r2SCAN-D4//ωB97X-D3(BJ) predicts that Rh(Me-amd)(CO)2 + CH3SH → Rh(CH3S)(CO)2 + HMe-amd (gas phase) (HMe-amd: N,N'-dimethylacetamidine, Me-amd: N,N'-dimethylacetamidinate) (remark: the same calculation in ωB97M-V missed its lab check on activation energies; the saddle lies below the separated products) has an activation enthalpy at 298 K relative to the separated reactants on the singlet surface of 9.1 kJ/mol.

PBE0-D3(BJ)//ωB97X-D3(BJ) predicts that the gas-phase protolysis MoH2Cp2 + HBr → MoHCp2Br + H2 (remark: the same calculation in ωB97M-V missed its lab check on activation energies) has an activation enthalpy at 298 K relative to the separated reactants on the singlet surface of 80.0 kJ/mol.

PBE0-D3(BJ)//ωB97X-D3(BJ) gives GaF2I + HI → GaFI2 + HF (gas-phase protonolysis) (remark: the same calculation in ωB97M-V missed its lab check on activation energies) an activation enthalpy at 298 K relative to the separated reactants on the singlet surface of -27.2 kJ/mol.

PW6B95-D3(BJ)//ωB97X-D3(BJ) gives the gas-phase protolysis SiHCl2OH + H2O → SiCl2(OH)2 + H2 (remark: the same calculation in ωB97M-V missed its lab check on activation energies) an activation enthalpy at 298 K relative to the separated reactants on the singlet surface of 128.5 kJ/mol.